MgMnCr4Se8 (I-4m2); GW (G0W0@r2SCAN); calculated largest E_g near the Fermi energy 1.747 eV; calculated ε(lowest unoccupied) − ε(highest occupied) 1.747 eV
rhombohedral La₂ScAlO₆ (R3, #146), neutral point defect Laᵢ, 30-atom cell; HSE; calculated largest E_g near the Fermi energy 2.228 eV; calculated ε(lowest unoccupied) − ε(highest occupied) 0.000 eV
YInV2O8 (I-4m2); DD-r2SCANH; calculated largest E_g near the Fermi energy 5.158 eV; calculated ε(lowest unoccupied) − ε(highest occupied) 5.158 eV
rhombohedral NaInSe₂ (R-3m, #166); HSE; calculated largest E_g near the Fermi energy 1.864 eV; calculated ε(lowest unoccupied) − ε(highest occupied) 1.864 eV
monoclinic Ba₄As₂ClI (P2/m, #10), neutral point defect Asᵢ, 32-atom cell; LDA; calculated largest E_g near the Fermi energy 0.733 eV; calculated ε(lowest unoccupied) − ε(highest occupied) 0.049 eV
2H-YCuO₂; GW (G0W0@r2SCAN); calculated largest E_g near the Fermi energy 3.709 eV; calculated ε(lowest unoccupied) − ε(highest occupied) 3.709 eV [expt.: YCuO2 (phase not stated): optical gap 3.5 eV]
K2LaYO4 (P2/m), Rb substituting for K (site 2 of 2), 1 in 8; SOGGA; calculated largest E_g near the Fermi energy 3.415 eV; calculated ε(lowest unoccupied) − ε(highest occupied) 3.415 eV
monoclinic Pb₃Sn₂S₅ (C2/m, #12); HSE; calculated largest E_g near the Fermi energy 0.329 eV; calculated ε(lowest unoccupied) − ε(highest occupied) 0.329 eV